{"compound": "P2_1/m Ta2Se3 (10-1)/Pnma Cd2GeAs4 (001)", "method": "r2SCAN+rVV10", "shortest nearest-neighbor distance across the interface [angstrom]": 2.94, "interface dipole Δ [eV]": -0.07}
{"compound": "Im-3m Fe (110)/Cmc2_1 Si2N2O (100)", "method": "r2SCAN+rVV10", "shortest nearest-neighbor distance across the interface [angstrom]": 1.92}
{"compound": "Im-3m Mo (110)/F-43m AlSb (110)", "method": "r2SCAN+rVV10", "shortest nearest-neighbor distance across the interface [angstrom]": 2.58, "interface dipole Δ [eV]": 0.63}
{"compound": "P6_3/mmc Pt2B (0001)/Fm-3m PbSe (111)", "method": "r2SCAN+rVV10", "shortest nearest-neighbor distance across the interface [angstrom]": 2.75, "interface dipole Δ [eV]": 1.39}
{"compound": "Fm-3m TiC(100) on Cmc21 BaZnF4(010)", "method": "r2SCAN+rVV10", "shortest nearest-neighbor distance across the interface [angstrom]": 2.29, "interface dipole Δ [eV]": 0.91}
{"compound": "Pm-3m YAg (100)/R-3c ScBO3 (10-14)", "method": "r2SCAN+rVV10", "shortest nearest-neighbor distance across the interface [angstrom]": 2.24, "interface dipole Δ [eV]": 0.36}
{"compound": "I4/mcm Mo5Si3 (110)/P-4m2 AlInP2 (112) [zincblende (110)]", "method": "r2SCAN+rVV10", "shortest nearest-neighbor distance across the interface [angstrom]": 2.28, "interface dipole Δ [eV]": -0.33}
{"compound": "P6_3/mmc Hf (10-11)/I4_1/amd HfSiO4 (100)", "method": "r2SCAN+rVV10", "shortest nearest-neighbor distance across the interface [angstrom]": 2.10, "interface dipole Δ [eV]": 0.12}
{"compound": "Ia-3 Lu2O3(100) on P3121 GeO2(10-11)", "method": "r2SCAN+rVV10", "shortest nearest-neighbor distance across the interface [angstrom]": 1.70}
{"compound": "Pm-3m TiTc (100)/I-4 ZnIn2Te4 (100)", "method": "r2SCAN+rVV10", "shortest nearest-neighbor distance across the interface [angstrom]": 2.58, "interface dipole Δ [eV]": -1.47}
{"compound": "Fm-3m TiC(100) on P-3m1 ZrS2(0001)", "method": "r2SCAN+rVV10", "shortest nearest-neighbor distance across the interface [angstrom]": 2.75, "interface dipole Δ [eV]": -0.74}
{"compound": "R-3m As (0001)/R-3 YI3 (0001)", "method": "r2SCAN+rVV10", "shortest nearest-neighbor distance across the interface [angstrom]": 3.79, "interface dipole Δ [eV]": 0.14}
{"compound": "P6_3/m Ti3Se4 (10-10)/P6_3mc AlN (11-20)", "method": "r2SCAN+rVV10", "shortest nearest-neighbor distance across the interface [angstrom]": 1.97, "interface dipole Δ [eV]": -0.09}
{"compound": "Fm-3m ThN(100) on C2/m SrBi2O4(100)", "method": "r2SCAN+rVV10", "shortest nearest-neighbor distance across the interface [angstrom]": 2.22, "interface dipole Δ [eV]": 0.60}
{"compound": "Pnma MoGe2(101) on Pnma ScAlO3(001)", "method": "r2SCAN+rVV10", "shortest nearest-neighbor distance across the interface [angstrom]": 2.11, "interface dipole Δ [eV]": 0.34}
{"compound": "Pnma Co2Si (001)/P6_3/m Ca5P3O12F (10-11)", "method": "r2SCAN+rVV10", "shortest nearest-neighbor distance across the interface [angstrom]": 1.75, "interface dipole Δ [eV]": 1.34}